DFT results

With r²SCAN+rVV10, we obtain for Sc4Bi3 (I-43d) a Bader partial charge averaged over Sc sites of 1.35 e and a Bader partial charge averaged over Bi sites of -1.80 e.
Calculations on Ba6Sb2PS (P2_1/c) with r²SCAN+rVV10 yield an enthalpy of formation of -1.4 eV/atom.
With DFT-r2SCAN, we obtain for SrLa2In2 (P4/mbm) an unscreened plasma frequency of 2.06 eV, a root-mean-square Fermi velocity of 2.95 ×10⁵ m/s, a ρλ of 36.0 ×10⁻¹⁶ Ω m², a smallest principal plasma frequency of 1.40 eV, a maximum Drude plasma frequency of 2.97 eV and a best-axis ρλ of 18.2 ×10⁻¹⁶ Ω m².
Calculations on Hf3Pd2CuAl3 (P-62m) with DFT-r2SCAN yield a Vzz(Al) of -1.29 ×10²¹ V/m², a ηQ(Al) of 0.75, an Al quadrupolar coupling constant CQ (absolute value) of 4.57 MHz and a highest-frequency Al NQR line of 1.26 MHz.
With r²SCAN + spin-orbit coupling, we obtain for Na2AgMgBr5 (Cmc2_1) a spin splitting of the valence band of 0.00 meV, an α (VB spin splitting) of 0.12 eV Å and a conduction band spin-splitting energy of 0.00 meV.
Calculations on Y6AlSb2 (P-62m) with r²SCAN+rVV10 yield a shear modulus G of 36.2 GPa, a Young's modulus of 91.3 GPa, a Poisson's ratio (μ) of 0.26, a D_calc of 5.27 g/cc, a bulk modulus of elasticity of 62.7 GPa and an AU of 0.17.
Calculations on CsRbSbF5 (Cmcm) with DFT-r2SCAN yield an energy above the hull (EAH) of 8 meV per atom, an atomization energy per atom of 3.87 eV/atom, a D_calc of 4.44 g/cc and a ΔEf with SOC of -2.820 eV/atom.
Calculations on LaTc2C2 (Fddd) with DFT-r2SCAN yield a wavelength of the dip in R(λ) of 470 nm and a reflectance at the dip of 43 %.
Calculations on Li2Nb(PO4)2 (Pnnm) with DFT-r2SCAN yield an energy above the hull (EAH) of 46 meV per atom, an atomization energy per atom of 5.56 eV/atom and a D_calc of 3.00 g/cc.
Calculations on Y3Mg2Pt3In (Amm2) with DFT-r2SCAN yield a D(EF) with spin-orbit interaction of 0.66 per eV per atom.
Calculations on Ba3CuFe2O9 (C2/m) with r²SCAN+U yield a number of electrons in occupied 2p states per O atom of 5.1 and an O 2p-band center vs. EF (occupied states) of -1.98 eV.
With DFT-r2SCAN, we obtain for Hf4Ir3Zn (I4/mmm) a resistivity × MFP, worst axis of 20.0 ×10⁻¹⁶ Ω m².
Calculations on SrCa3Te4 (Cmmm) with r²SCAN+rVV10 yield an energy above the hull (EAH) of 9 meV per atom, an atomization energy per atom of 4.27 eV/atom, a D_calc of 4.49 g/cc and a ΔEf with SOC of -1.937 eV/atom.
Calculations on A7 P (R-3m) with r²SCAN+rVV10 yield a P–P nearest-neighbor distance of 2.30 Å.
Calculations on Sr2LaIn2Sb4 (C2/m) with r²SCAN+rVV10 yield a Vzz(Sr) of 1.63 ×10²¹ V/m², a ηQ(Sr) of 0.04, a Sr quadrupolar coupling constant CQ (absolute value) of 12.0 MHz, a highest-frequency Sr NQR line of 2.00 MHz, a Vzz(La) of 6.69 ×10²¹ V/m² and a ηQ(La) of 0.23.
With DFT-r2SCAN, we obtain for Pr2Co5B2 (Cmcm) a number of electrons in occupied 5d states per Pr atom of 2.6, a Pr 5d-band center vs. EF (occupied states) of -2.45 eV, a number of electrons in occupied 3d states per Co atom of 7.8, a Co 3d-band center vs. EF (occupied states) of -1.95 eV, a number of electrons in occupied 2p states per B atom of 2.6 and a B 2p-band center vs. EF (occupied states) of -3.73 eV.